DFT results

Within SevenNet-l3i5 (machine-learned potential), stannite SnCoAg2S4 (+0.8% equibiaxial strain in (100)) is found to have a max. Γ phonon freq. (computed cell) of 282.0 1/cm, a strain energy Es of 0.345 meV per atom and an average in-plane normal stress (+ tensile, − compressive) of 0.305 GPa. monoclinic Ga3InP2Sb2 [C2, no. 5] was studied in HSE06, where its max. Γ phonon freq. (computed cell) equals 354.0 1/cm and its In2PSb–Ga2PSb mixing energy (I-42d endmembers as reference) equals 10.71 meV per atom. La5YSc2O12 [P1] was studied in r²SCAN, where its max. Γ phonon freq. (computed cell) equals 578.0 1/cm and its Y3ScO6–La3ScO6 mixing energy (R-3 endmembers as reference) equals 7.411 meV per atom. Within rVV10, monoclinic InCl2Br [C2/m, no. 12] is found to have a max. Γ phonon freq. (computed cell) of 263.2 1/cm.